ScAsSe2Te, 2D form | PBE (remark: doubtful: differences from other cells or methods may come from unequal k-meshes, smearings or other settings) | average in-plane Young's modulus Y2D 73.03 N/m
SnGe3 (space group P-4m2), +2% biaxial strain in the (100) plane, other dimensions held | PBE | DOS within ~0.2 eV of EF 0.085 states/eV per atom | strain energy 8.121 meV atom⁻¹ | average in-plane stress (tensile positive) 2.281 GPa